crystal  space group  case  method  remark  result  measured
RbC  Pnma  neutral He interstitial, 32-atom cell  HISS  -  calculated largest eigenvalue gap in the neighborhood of the Fermi level 5.429 eV; calculated energy gap between occupied and unoccupied states 5.429 eV  -
Cd3HgSe4  Pm  neutral Hg vacancy, 32-atom cell  HSE06  doubtful: the moment doesn't fit the electron count, so bands are partly filled on this k-mesh  calculated largest eigenvalue gap in the neighborhood of the Fermi level 1.065 eV; calculated energy gap between occupied and unoccupied states 0.000 eV; net spin magnetization integrated over the cell 1.25 Bohr magnetons; highest spin magnetic moment among all atomic sites 0.224 Bohr magnetons  -
orthorhombic HgNO3I  Pnma, orthorhombic  -  HSE06+D3(BJ)  -  calculated largest eigenvalue gap in the neighborhood of the Fermi level 3.691 eV; calculated energy gap between occupied and unoccupied states 3.691 eV  -
orthorhombic TiSiC2  Pmc21, orthorhombic  Hf_Ti, 1 out of 8  HSE06  -  calculated largest eigenvalue gap in the neighborhood of the Fermi level 1.322 eV; calculated energy gap between occupied and unoccupied states 1.322 eV  -
orthorhombic TiAg2K2Se4  C222, orthorhombic  -  HSE06  -  calculated largest eigenvalue gap in the neighborhood of the Fermi level 2.114 eV; calculated energy gap between occupied and unoccupied states 2.114 eV  -
alpha′-Ga2S3  Cc, monoclinic  Re_Ga (site 2 of 2), 1 out of 12  r²SCAN  -  calculated largest eigenvalue gap in the neighborhood of the Fermi level 0.921 eV; calculated energy gap between occupied and unoccupied states 0.921 eV  undoped Ga2S3 (Cc): band gap 2.8 eV
rhombohedral ordered PbZr0.5Ti0.5O3  R3m, rhombohedral  Ga_Ti, 1 out of 4  mTASK  -  calculated largest eigenvalue gap in the neighborhood of the Fermi level 3.897 eV; calculated energy gap between occupied and unoccupied states 0.000 eV  -
rhombohedral GaIn5N6  R3, rhombohedral  neutral Ga_In (site 1 of 3), 24 atoms/cell  HSE06  -  calculated largest eigenvalue gap in the neighborhood of the Fermi level 0.994 eV; calculated energy gap between occupied and unoccupied states 0.994 eV  -
corundum-type In2O3  R-3c, rhombohedral  Cu_In, doped with 6.25% copper  HSE06  -  calculated largest eigenvalue gap in the neighborhood of the Fermi level 2.607 eV; calculated energy gap between occupied and unoccupied states 2.607 eV; net spin magnetization integrated over the cell 2 Bohr magnetons; highest spin magnetic moment among all atomic sites 1.072 Bohr magnetons  undoped In2O3 (corundum (α), R-3c): optical gap 3.7 eV
rhombohedral ordered Cd0.6Zn0.4S  R3m, rhombohedral  -  LDA  -  calculated largest eigenvalue gap in the neighborhood of the Fermi level 1.001 eV; calculated energy gap between occupied and unoccupied states 1.001 eV  -
monoclinic Hf3Se4Te2  C2/m, monoclinic  neutral v_Hf (next to 6 Se), 27 atoms/cell  HSE06+D3(BJ)  -  calculated largest eigenvalue gap in the neighborhood of the Fermi level 0.591 eV; calculated energy gap between occupied and unoccupied states 0.000 eV  -
orthorhombic BaGe2  -  Bi_Ge (site 1 of 3), 1 out of 32  HSE06  -  calculated largest eigenvalue gap in the neighborhood of the Fermi level 0.904 eV; calculated energy gap between occupied and unoccupied states 0.000 eV  undoped BaGe2 (orthorhombic, Pnma): band gap 1.0 eV
rhombohedral HfMnF6  R-3, rhombohedral  -  HSE06  -  calculated largest eigenvalue gap in the neighborhood of the Fermi level 5.934 eV; calculated energy gap between occupied and unoccupied states 5.934 eV; highest spin magnetic moment among all atomic sites 4.492 Bohr magnetons  -
monoclinic SnZnCu2O4  C2/m, monoclinic  neutral v_Sn, 32 atoms/cell  DD-RSH-CAM  doubtful  calculated largest eigenvalue gap in the neighborhood of the Fermi level 0.346 eV  -
Zn3AsBr2I  Pm  neutral Zn vacancy (next to 1 As and 3 Br), 28-atom cell  CAM-B3LYP  doubtful: the moment doesn't fit the electron count, so bands are partly filled on this k-mesh  calculated largest eigenvalue gap in the neighborhood of the Fermi level 2.501 eV; calculated energy gap between occupied and unoccupied states 0.000 eV; net spin magnetization integrated over the cell 1.25 Bohr magnetons; highest spin magnetic moment among all atomic sites 0.444 Bohr magnetons  -
monoclinic ordered Cd0.5Zn0.5S0.8Se0.2  Cm, monoclinic  -  HSE06  -  calculated largest eigenvalue gap in the neighborhood of the Fermi level 2.194 eV; calculated energy gap between occupied and unoccupied states 2.194 eV  -
cubic KCsSiH6  F-43m, cubic  Sb_Si, 1 out of 8  HSE06  -  calculated largest eigenvalue gap in the neighborhood of the Fermi level 2.158 eV; highest spin magnetic moment among all atomic sites 0.071 Bohr magnetons  -
monoclinic Hg2MgTe3  Cm, monoclinic  -  GW (G₀W₀@r²SCAN)  -  calculated largest eigenvalue gap in the neighborhood of the Fermi level 1.031 eV; calculated energy gap between occupied and unoccupied states 1.031 eV  -
monoclinic GaBiO3  Cm, monoclinic  -  rMS-RPBEl  -  calculated largest eigenvalue gap in the neighborhood of the Fermi level 2.401 eV; calculated energy gap between occupied and unoccupied states 2.401 eV  -
tetragonal AlAgSiSe4  I-4, tetragonal  Mn_Ag, 1 out of 5  PBEsol  -  calculated largest eigenvalue gap in the neighborhood of the Fermi level 1.219 eV; calculated energy gap between occupied and unoccupied states 0.104 eV  -
rhombohedral BiAgLi2Cl6  R3, rhombohedral  Pb_Bi, 1 out of 4  HSE06  -  calculated largest eigenvalue gap in the neighborhood of the Fermi level 3.688 eV; calculated energy gap between occupied and unoccupied states 0.000 eV  -
scheelite-type WBaO4  I41/a, tetragonal  Ge_W, doped with 12.5% germanium  r²SCAN  -  calculated largest eigenvalue gap in the neighborhood of the Fermi level 4.343 eV; calculated energy gap between occupied and unoccupied states 0.000 eV  -
triclinic Sn11InO6F6Br6  P1, triclinic  -  HISS  doubtful  calculated largest eigenvalue gap in the neighborhood of the Fermi level 1.514 eV  -
trigonal ordered In0.5Al0.5B2N3  P3m1, trigonal  -  HSE06  -  calculated largest eigenvalue gap in the neighborhood of the Fermi level 1.146 eV; calculated energy gap between occupied and unoccupied states 1.146 eV  -